Computed values

- Cd4ZnSeS4 in Cm: PW91 formation energy per atom -0.7 eV atom⁻¹
- GdFe2Ge2 in I4/mmm: DFT (PBEsol) formation energy per atom -0.5 eV atom⁻¹
- NaLiGa8 in C2/m: PET-OMat-S (machine-learned potential) formation energy per atom -0.1 eV atom⁻¹
- ZrTi2SnS8 in Pm: PET-MAD-S 1.6 (machine-learned potential) (remark: doubtful: it includes the strain energy of another functional's geometry) formation energy per atom -1.3 eV atom⁻¹
- PtPdTe4 in C2/m: DFT (PBEsol) (remark: doubtful) formation energy per atom -0.4 eV atom⁻¹
- Ga2Al2Se3S in P3m1: PBE+D3(BJ) formation energy per atom -0.7 eV atom⁻¹
- zinc-blende CuCl in F-43m: r2SCAN meta-GGA formation energy per atom -0.5 eV atom⁻¹; vs expt.: formation enthalpy = -137.2 kJ/mol
- LiZnPTeSe3 in P1: r2SCAN meta-GGA (remark: doubtful: it includes the strain energy of another functional's geometry) formation energy per atom -0.5 eV atom⁻¹